DFT results

r2SCAN+rVV10 predicts that pristine a-Al₂O₃ after substitution of S for 7.2 O/nm² (1.11 nm² cell) (remark: a rebuilt layer, which a real surface needn't reach; one patch of a glass that a learned potential made) has a mean Bader charge on the unmodified surface, lifted Al bonded to 2 added S of 2.57 e, a mean Bader charge of lifted surface Al bonded to 2 S from the added atoms, after modification of 2.47 e, a mean intact Al–O back-bond length prior to modification for a raised surface Al atom that binds 2 added S of 1.795 Å and an Al–O bond length following modification, averaged over the intact back bonds of raised surface Al bonded to 2 added S of 1.820 Å. r2SCAN+rVV10 predicts that initially bare CoSi2(111), ending in a Si-Co-Si trilayer, after adsorbing 16.4 Cl per nm² (1.10 nm² cell) (remark: a rebuilt layer, which a real surface needn't reach; r2SCAN+rVV10's magnetism here may be an artefact) has a mean Bader charge on the unmodified surface, lifted Si bonded to 3 added Cl of 0.41 e and a mean Bader charge of lifted surface Si bonded to 3 Cl from the added atoms, after modification of 2.21 e. r2SCAN+rVV10 predicts that α-quartz SiO2(0001) with 9.7 geminal silanols per nm², after replacing 9.7 OH per nm² by Cl (1.44 nm² cell) (remark: a rebuilt layer, which a real surface needn't reach) has an initial-state mean Bader charge of the surface silicon atoms that go on to bond 1 added Cl of 3.35 e, a q_Si from Bader analysis, averaged over surface Si with 1 bonded added Cl, after modification of 3.30 e, a mean Si–O back-bond length before modification, for back bonds that stay intact, surface Si bonded to 1 of the added Cl of 1.618 Å and a ⟨d(Si–O)⟩ of the intact back bonds after modification for surface Si bonded to 1 of the added Cl atoms of 1.613 Å. r2SCAN+rVV10 gives AlN(0001), with three F for every four top Al atoms, after adsorbing 6.0 HF per nm² (1.00 nm² cell) (remark: a rebuilt layer, which a real surface needn't reach; the polar slab has an unscreened field) an initial-state mean Bader charge of the surface nitrogen atoms that go on to bond 1 added H of -2.47 e, a q_N from Bader analysis, averaged over surface N with 1 bonded added H, after modification of -2.03 e, a mean N–Al back-bond length before modification, for back bonds that stay intact, surface N bonded to 1 of the added H of 1.898 Å and a ⟨d(N–Al)⟩ of the intact back bonds after modification for surface N bonded to 1 of the added H atoms of 1.907 Å. r2SCAN+rVV10 predicts that Ge(111):Cl (one Cl atop each top-layer Ge atom) at an added Cl coverage of 6.4 per nm² (1.25 nm² cell) (remark: a rebuilt layer, which a real surface needn't reach) has an initial-state mean Bader charge of the surface germanium atoms that go on to bond 1 added Cl of -0.01 e, a q_Ge from Bader analysis, averaged over surface Ge with 1 bonded added Cl, after modification of 0.52 e, a mean interatomic distance, prior to modification, along the Ge–Ge back bonds that stay intact, for surface Ge binding 1 added Cl of 2.444 Å and a dbb(Ge–Ge), mean over intact back bonds, after modification, surface Ge bonded to 1 added Cl of 2.513 Å. r2SCAN+rVV10 predicts that diamond(100) slab with O surface coverage of 7.9 atoms per square nanometre, built from the bare (2×1) surface with symmetric dimers (1.01 nm² cell) (remark: a rebuilt layer, which a real surface needn't reach; r2SCAN+rVV10's magnetism here may be an artefact) has an initial-state mean Bader charge of the surface carbon atoms that go on to bond 1 added O of 0.00 e, a q_C from Bader analysis, averaged over surface C with 1 bonded added O, after modification of 0.64 e, a mean interatomic distance, prior to modification, along the C–C back bonds that stay intact, for surface C binding 1 added O of 1.518 Å and a dbb(C–C), mean over intact back bonds, after modification, surface C bonded to 1 added O of 1.541 Å. r2SCAN+rVV10 predicts that Au(100) + 5.9 Cl/nm² (adsorbed on the bare surface) (1.34 nm² cell) has an initial-state mean Bader charge of the surface gold atoms that go on to bond 1 added Cl of -0.05 e, a q_Au from Bader analysis, averaged over surface Au with 1 bonded added Cl, after modification of 0.16 e, a mean interatomic distance, prior to modification, along the Au–Au back bonds that stay intact, for surface Au binding 1 added Cl of 2.891 Å and a dbb(Au–Au), mean over intact back bonds, after modification, surface Au bonded to 1 added Cl of 2.895 Å. r2SCAN+rVV10 gives a rearranged form of bare C54-TiSi2(001), after adsorbing 23.0 O per nm² (1.57 nm² cell) (remark: a rebuilt layer, which a real surface needn't reach) an initial-state mean Bader charge of the surface titanium atoms that go on to bond 1 added O of 1.26 e, a q_Ti from Bader analysis, averaged over surface Ti with 1 bonded added O, after modification of 1.41 e, an average length of intact back bonds to Si and Ti before modification, for surface Ti that bonds to 1 added O of 2.708 Å and an average bond length d_avg of unbroken back bonds to Si and Ti (modified surface, surface Ti bonded to 1 added O) of 2.746 Å. r2SCAN+rVV10 gives the (001) surface of anatase TiO₂, initially clean, following adsorption of 7.0 HCl nm⁻² (1.28 nm² cell) (remark: a rebuilt layer, which a real surface needn't reach; the starting surface has a lower form) an initial-state mean Bader charge of the surface titanium atoms that go on to bond 1 added Cl of 2.29 e, a q_Ti from Bader analysis, averaged over surface Ti with 1 bonded added Cl, after modification of 2.31 e, a mean Ti–O back-bond length before modification, for back bonds that stay intact, surface Ti bonded to 1 of the added Cl of 1.929 Å and a ⟨d(Ti–O)⟩ of the intact back bonds after modification for surface Ti bonded to 1 of the added Cl atoms of 1.919 Å. r2SCAN+rVV10 predicts that initially clean ZrN(100) after adsorption of 19.1 O atoms per nm² (0.84 nm² cell) (remark: a rebuilt layer, which a real surface needn't reach; the slab may be too thin) has a mean Bader charge on the unmodified surface, lifted Zr bonded to 5 added O of 1.99 e, a mean Bader charge of lifted surface Zr bonded to 5 O from the added atoms, after modification of 2.54 e, a mean intact Zr–N back-bond length prior to modification for a raised surface Zr atom that binds 5 added O of 2.293 Å and a Zr–N bond length following modification, averaged over the intact back bonds of raised surface Zr bonded to 5 added O of 2.138 Å. r2SCAN+rVV10 gives a rearranged form of bare β-Si3N4(0001), after adsorbing 0.7 HF per nm² (1.50 nm² cell) an initial-state mean Bader charge of the surface silicon atoms that go on to bond 1 added F of 3.05 e, a q_Si from Bader analysis, averaged over surface Si with 1 bonded added F, after modification of 3.24 e, a mean Si–N back-bond length before modification, for back bonds that stay intact, surface Si bonded to 1 of the added F of 1.696 Å and a ⟨d(Si–N)⟩ of the intact back bonds after modification for surface Si bonded to 1 of the added F atoms of 1.759 Å. r2SCAN+rVV10 predicts that tetragonal SrTiO₃(001) (SrO termination), clean at the outset, carrying 9.9 adsorbed HCl per nm² (1.21 nm² cell) (remark: a rebuilt layer, which a real surface needn't reach) has an initial-state mean Bader charge of the surface strontium atoms that go on to bond 3 added Cl of 1.61 e, a q_Sr from Bader analysis, averaged over surface Sr with 3 bonded added Cl, after modification of 1.67 e, a mean Sr–O back-bond length before modification, for back bonds that stay intact, surface Sr bonded to 3 of the added Cl of 2.699 Å and a ⟨d(Sr–O)⟩ of the intact back bonds after modification for surface Sr bonded to 3 of the added Cl atoms of 2.718 Å.